Simulation summary

HSE gives neutral oxygen at an interstitial site in Mo₃Se₇TeTi [P1, #1] (pure-element reservoirs, 24-atom supercell) (remark: doubtful: it includes the strain energy of another functional's geometry) a formation energy of -1.1 eV.

GGA-PBEsol predicts that a neutral Zn vacancy (site 1 of 5) in Mg2CdZn5O8 [P3m1] (64-atom cell, from the pure elements) (remark: doubtful) has a formation energy of 5.8 eV.

HSE gives a neutral antimony antisite on the indium site (site 4 of 6) in ordered In₀.₇₅Al₀.₂₅P₀.₈₇₅Sb₀.₁₂₅ [R3m, #160] (pure-element reservoirs, 48-atom supercell) (remark: doubtful: it includes the strain energy of another functional's geometry) a formation energy of 1.5 eV.

r²SCAN gives a neutral barium vacancy defect in BaGaZn₃ [I4mm, #107] (pure-element reservoirs, 25-atom supercell) a formation energy of 3.1 eV.

GGA-PBEsol gives a neutral aluminum vacancy defect in AlCa₂Rh₄Si₃ [P4̄m2, #115] (pure-element reservoirs, 40-atom supercell) (remark: doubtful) a formation energy of 1.3 eV.

WC predicts that a neutral As-on-Al antisite (site 2 of 3) in Al6PAs5 [P-4m2] (48-atom cell, from the pure elements) (remark: doubtful: it includes the strain energy of another functional's geometry) has a formation energy of 2.3 eV.

r2SCAN+rVV10+SOC gives a neutral Cu vacancy (13-fold site) in HfTi3Cu2 [P4mm] (24-atom cell, from the pure elements) a formation energy of 1.5 eV.

r2SCAN+D3(BJ) predicts that a neutral nitrogen vacancy defect (6-fold site) in C₂N₄TaZr₅ [P6̄m2, #187] (pure-element reservoirs, 48-atom supercell) has a formation energy of 3.5 eV.

DFT-LDA predicts that a neutral barium vacancy defect (site 2 of 2) in Ba₃Hf₂O₉Zr [P3̄m1, #164] (pure-element reservoirs, 45-atom supercell) (remark: doubtful: it includes the strain energy of another functional's geometry) has a formation energy of 9.3 eV.

optB88-vdW gives a neutral Si vacancy (next to 3 Ge, 2 Mo, 2 Si and 3 W) in W2MoGe3Si3 [Cm] (27-atom cell, from the pure elements) (remark: doubtful: it includes the strain energy of another functional's geometry) a formation energy of 1.6 eV.

SevenNet-l3i5 (machine-learned potential) predicts that a neutral oxygen vacancy defect (site 2 of 3) in CaMg₃O₄ [Pmmm, #47] (pure-element reservoirs, 32-atom supercell) has a formation energy of 6.8 eV.

r²SCAN predicts that a neutral zinc antisite on the vanadium site in VZn₇ [Fm3̄m, #225] (V-rich limit, 32-atom supercell) (remark: doubtful: the cells may be in different spin or electronic states, so their differences needn't come from the stated change) has a formation energy of 0.7 eV.